DFT results

## FeNiN [P4/mmm, tetragonal]
r2SCAN+SOC results
iron orbital moment m$_{orb}$ for S ∥ c: 0.018 Bohr magnetons
m$_{L}$(Fe) with spins along the a direction: 0.038 Bohr magnetons